formula & symmetry & theory & remark & heat of formation [eV atom⁻¹] \\
\hline
Ba$_2$Zr$_2$S$_5$ & P4/mmm & LDA & doubtful: it includes the strain energy of another functional's geometry & -1.9 \\
KIrSe2 & R-3m & r2SCAN & - & -0.8 \\
ordered Hg$_{0.5}$Zn$_{0.5}$S$_{0.25}$Te$_{0.75}$ & Pmmm & r2SCAN & - & -0.1 \\
ZrAgGe & P4/nmm & MACE-MPA-0 (machine-learned potential) & - & -0.5 \\
BaSnCuSe$_3$ & P2$_1$/m & BEEF-vdW & doubtful: it includes the strain energy of another functional's geometry & -0.9 \\
BaAl$_2$ZrO$_6$ & I$\bar{4}$2m & PBEsol & - & -3.0 \\
HfAlNbN3 & P3m1 & PET-OMat-S (machine-learned potential) & - & -1.3 \\
ordered Rb$_{0.5}$K$_{0.5}$GeH$_3$ & Pm & r²SCAN+rVV10 & - & -0.2 \\